We ran SCAN0 on Ge$_{Si}$ (site 3 of 3) in Fe$_{4}$TiSi$_{3}$ (space group P4/mmm, No. 123) (1 in 12) and found that its calculated largest energy gap near the Fermi level is 2.223 eV and its calculated energy gap between occupied and unoccupied states is 2.223 eV.
When Ni$_{Pt}$ in LiLaPtSn (space group F$\bar{4}$3m, No. 216) (1 in 8) is calculated with ωB97X, the calculated largest energy gap near the Fermi level is 3.938 eV and the calculated energy gap between occupied and unoccupied states is 3.938 eV.